- hydroxylated (101) face of α-cristobalite SiO2 with 4.9 OH nm⁻² present as single silanols, band of the O-H stretch of weakly hydrogen-bonded OH bonded to Si (the higher in wavenumber of 2 such; one mode per cell) at the reacting site after the step Zn-O-H* + HfCl4 → Zn-O-HfCl3* + HCl (earlier: ZnMe2 binds at O-H and loses Me as CH4, then H2O replaces the grafted group's Me with OH, releasing CH4), cell area 1.6 nm²: rev-vdW-DF2 (remark: the product may have lower forms) average length of the bonds undergoing the stretching vibration 0.974 angstrom
- β-Si3N4(0001) with NH2 and NH coverages of 6.0 and 6.0 nm⁻², band of the C-C stretch of CH2 bonded to C and Ru (mixed with the umbrella of CH3 bonded to C; scissor of CH2 bonded to C and Ru; the higher in wavenumber of 2 such; one mode per cell) at the reacting site after the step Ru(dmbd)(CO)3 → Ru(dmbd)(CO)2* + CO (dmbd = 2,3-dimethylbutadiene), cell area 1.5 nm²: r2SCAN+rVV10 (remark: the product may have lower forms) average length of the bonds undergoing the stretching vibration 1.445 angstrom, k∥ (Cartesian, interatomic, along the bond) 26.1 eV/Å², share of the assigned vibration in the band 28 %